tetragonal pentamolybdenum trisilicide; rev-vdW-DF2; minimum Mo-Mo distance: 2.452 angstrom; shortest molybdenum-silicon distance: 2.533 angstrom; minimum Si-Si distance: 2.452 angstrom
Mo (Im-3m), under a constant hydrostatic pressure of 4 GPa, in shear on (112) along [-1-11], other stresses relaxed, stress and strain counted from the hydrostatic state; r2SCAN; shortest Mo–Mo bond length at peak stress among bonds present in the unstrained crystal: 2.61 angstrom; max. Mo-Mo interatomic distance at max. stress (zero-strain neighbor list): 3.40 angstrom
Mo2N (I41/amd); rev-vdW-DF2 (remark: has imaginary modes); minimum Mo-Mo distance: 2.788 angstrom; shortest molybdenum-nitrogen distance: 2.091 angstrom; minimum N-N distance: 2.914 angstrom
[1-10]-tilt symmetric (113) grain boundary in MoSi2 (C11b structure); r2SCAN; minimum Mo-Mo distance: 2.48 angstrom; shortest molybdenum-silicon distance: 2.49 angstrom; minimum Si-Si distance: 2.32 angstrom